[DFT-HSE06] HgN₂ (space group C2/m), P = 1 GPa: calculated band gap = 0.00 eV
[r2SCAN-L] SrAsH (space group R3m), -1.5% biaxial strain in the (0001) plane: mean electron mass = 0.38 electron masses
[MACE-MPA-0 (machine-learned potential)] Mn₂HfWO₈ (space group Cmmm): lowest optical phonon at the zone centre (negative if imaginary) = 52.76 cm⁻¹
[DFT-HSE06] Fe5Te4 (space group I4/m): net moment = 1.56 μB per atom
[DFT-r2SCAN] Rb₂HgF₆ (space group Fm3̄m): energy of formation = -1.92 eV per atom
[DFT-r2SCAN] Ba₄CuAuSi₆ (space group Fmm2): elastic Debye temperature = 320.9 K
[DFT-PBEsol] Fe₂WCSn (space group P4/mmm) (remark: without LO-TO splitting): top optical phonon = 689 cm⁻¹
[DFT-PBEsol] CrFeSi2 (space group Fm-3m): calculated band gap = 0.00 eV
[PBEsol+SOC] HfPdCuIn (space group F-43m): density of states within about 0.2 eV of the Fermi level = 0.392 states/eV per atom, mean Fermi velocity = 5.106 10⁵ m/s
[LAK] RuCoIr₆ (space group P4/mmm): calculated band gap = 0.00 eV
[SCAN+rVV10] PbHgSSe (space group R-3m) (remark: doubtful: it includes the strain energy of another functional's geometry): energy of formation = -0.32 eV per atom
[DFT-HSE06] WCoPt₆ (space group Fmmm): density of states within about 0.2 eV of the Fermi level = 0.381 states/eV per atom, spin polarisation near the Fermi level = 1.21 %, largest spin moment on one atom = 2.486 μB
[SevenNet-l3i5 (machine-learned potential)] TaAgCu₄ (space group F4̄3m), with the lattice vectors of TaRhCu₄: shear modulus (Hill average) = 59.83 GPa, Young's modulus (Hill average) = 165.5 GPa, elastic constant C11 = 294.8 GPa, elastic constant C12 = 206.3 GPa, elastic constant C44 = 73.19 GPa, Poisson's ratio (Hill average) = 0.383
[DFT-r2SCAN] BaSrLaTaO₆ (space group Cm), +3% axial strain along [001] at fixed cross-section: mean electron mass = 0.92 electron masses
[CAM-B3LYP] Ga₂TeSe₄ (space group I4/m), +2% axial strain in the [001] direction: calculated band gap = 4.81 eV
[DD-r2SCANH] CaLa2O4 (space group Cmcm): calculated band gap = 5.00 eV